DFT results

r²SCAN predicts that Lu3HfAs4 (Cmmm) has an incompressibility of 98 GPa. r²SCAN+U gives Na3NiO3 (P-1, #2) a r2SCAN+U BTE phonon MFP at 50% thermal conductivity accumulation at room temperature of 14.4 nm and a four-phonon scattering fraction for heat-carrying modes at room temperature from the Boltzmann transport equation with r2SCAN+U of 11.7 %. HSE gives NaNbS2 (P63/mmc) a calculated band gap E_g of 1.14 eV. HSE predicts that arsenopyrite-type RhP2 has an assured m*_DOS,h (HSE06) of 0.68 m0. r²SCAN predicts that ZrGa4C4 (P-3m1, #164) has a volume per atom of 12.4 Å3/atom. r²SCAN predicts that TiV2MoZn2C2 (P3m1, #156) has a volume per atom of 12.6 Å3/atom. r²SCAN, from the Fermi surface predicts that Sc2AgHg (Fm-3m, #225) has an average plasma frequency of 4.57 eV. r²SCAN predicts that CaHfGeO5 (P-1, #2) (no spin) has a volume per atom of 13.2 Å3/atom. r²SCAN's bands fitted to HSE06's (with spin-orbit coupling) gives ZnIn2SnP4 (I-4, #82) (temperature: 600, bands: hse06, carriers: holes, doping: 19) a HSE06+SOC band gap of the bands used of 1.43 eV. r²SCAN+rVV10 predicts that antiperovskite Nd3InC has a heat of formation of -0.48 eV/atom. r²SCAN+rVV10 gives CdZn2Se3 (Cc) a largest eigenvalue of κ_lat (r2SCAN, phonon BTE, T = 300 K) of 6.28 W/(m K). r²SCAN+rVV10 gives MgAl2Ge2O8 (P-1, #2) an incompressibility of 95 GPa. r²SCAN predicts that Al3S4 (Fd-3m) has a volume per atom of 18.0 Å3/atom. r²SCAN predicts that a (0001) slab of Ca2YbO3 (P-3m1, #164) has a specific surface energy of 1.85 J m⁻². HSE gives KCuS (Pnma, #62) a highest zone-centre vibrational wavenumber from HSE06, excluding the LO shift of 412 cm-1, a dS/dΩ of the strongest Raman line within 150–450 cm⁻¹ (HSE06) of 37.2 10⁻⁹ per cm and steradian, a HSE06 Raman efficiency summed over all non-longitudinal modes between 150 and 450 cm⁻¹ of 73.6 10⁻⁹ per cm and steradian and an integrated intensity of the strongest Raman peak between 150 and 450 cm⁻¹ relative to the whole spectrum (HSE06) of 33 %. r²SCAN+rVV10 gives CaNb3O6 (Immm) a heat of formation of -2.93 eV/atom.